Simulation summary

With r2SCAN+D4, we obtain for the (10$\bar{1}$4) face of GeSbI (R$\bar{3}$m) (remark: perhaps lowered by a distortion) a γ$_{surf}$ of 0.3 J m⁻².
With r2SCAN meta-GGA, we obtain for the (11$\bar{2}$0) face of LaYO$_{2}$F$_{2}$ (R3m) a γ$_{surf}$ of 1.0 J m⁻².
With r2SCAN meta-GGA, we obtain for the (110) face of Sc$_{4}$Ru$_{7}$As$_{6}$ (Im$\bar{3}$m) a γ$_{surf}$ of 1.9 J m⁻².
With r2SCAN meta-GGA, we obtain for the (210) face of Si$_{39}$C$_{41}$ (P$\bar{4}$) a γ$_{surf}$ of 3.1 J m⁻².
With r2SCAN meta-GGA, we obtain for the (100) face of Mn$_{5}$Ga$_{2}$Si (I4/mmm) a γ$_{surf}$ of 1.6 J m⁻².
Calculations on the (121) face of Sc$_{2}$Ta$_{3}$Ge$_{4}$ (Pnma) with r2SCAN meta-GGA yield a γ$_{surf}$ of 1.9 J m⁻².
Calculations on the (001) face of TiMo$_{2}$B$_{4}$ (Immm) with r2SCAN meta-GGA yield a γ$_{surf}$ of 3.2 J m⁻².
Calculations on the (10$\bar{1}$0) face of Be$_{19}$SiS$_{19}$ (P3) with r2SCAN meta-GGA yield a γ$_{surf}$ of 0.9 J m⁻².